{"formula": "NbWRu6Si4", "sg": "I4/mmm", "case": "at 6 gigapascals", "xc": "PBEsol", "N(E) within ~0.4 eV of E_F [states/eV per atom]": 0.485}